First-principles data

With r²SCAN+D3(BJ), we obtain for As (#221) a density of states within about 0.4 eV of the Fermi level of 0.387 states/eV per atom.